Simulation summary

formula, case, method, remark, KIE (kH/kD) of the forward reaction at 125 °C, KIE (kH/kD) of the forward reaction at 400 °C, "kinetic isotope effect on the reverse rate constant, kH/kD, at 125 °C", "kinetic isotope effect on the reverse rate constant, kH/kD, at 400 °C"
V_O close to an interface of Si(001)/SiO2/La-doped HfO2, "1.0 Å into the amorphous HfO2 from interface 2, the first interface of SiO2 with HfO2, total charge +1, reaction: H in the O vacancy → the vacancy + H on a nearby anion", r2SCAN + harmonic transition-state theory, one path at one site in one model; only H's modes are counted; no tunnelling; not checked against measurements, 2.2, 1.7, 3.6, 2.3
N DB with two Ga back bonds and one Al back bond near the Si3N4/Al0.25Ga0.75N interfaces on the polar faces, "0.8 Å into the Al0.25Ga0.75N from interface 2, the N face, (000-1), of Al0.25Ga0.75N against Si3N4, total charge 0, reaction: N-H → bare N + H on a nearby anion", r2SCAN + harmonic transition-state theory, one path at one site in one model; only H's modes are counted; no tunnelling; not checked against measurements, 4.1, 2.4, 4.1, 2.4